DFT results

[r²SCAN] O vacancy with added NH near the interface of SiO2 on Si0.75Ge0.25(001) strained to Si, d_int = 0.3 Å (in Si0.75Ge0.25, from interface #1) (remark: one site in one model; this method missed its lab check): r(N-H) at charge 0 = 1.016 Å, ν̃_harm(N-H), charge state 0 = 3515 cm⁻¹, N-H stretch wavenumber with anharmonic correction, charge 0 = 3373 cm⁻¹, N-D stretch frequency in the harmonic approximation, charge state 0 = 2569 cm⁻¹, anharmonically corrected N-D stretch wavenumber for charge state 0 = 2492 cm⁻¹